Calculated properties

At the r2SCAN level, Th<sub>3</sub>Ni<sub>4</sub>Ge<sub>4</sub> [Immm] shows an energy of formation of -0.79 eV per atom.

At the r2SCAN level, HfNb6Mo5 [P4/mmm] shows a phonon-limited resistivity at 300 K along the best direction in r2SCAN of 16.84 μΩ cm, a ratio of the highest to the lowest resistivity by direction in r2SCAN of 2.28, a phonon-limited resistivity at 77 K by Ziman's formula in r2SCAN of 3.19 μΩ cm, a rise of the phonon-limited resistivity with temperature at 300 K in r2SCAN of 0.362 % per K, a Drude lifetime of the electrons at 300 K in r2SCAN of 6.8 fs and a plasma energy in r2SCAN of 5.90 eV.

At the r2SCAN level, YVB<sub>4</sub> [P6/mmm] shows a shear modulus of 221 GPa and a Young's modulus of 496 GPa.

According to r2SCAN, the TiRe<sub>4</sub>N<sub>3</sub> (0001) surface [P6<sub>3</sub>/mmc] has a surface energy of 1.43 J/m².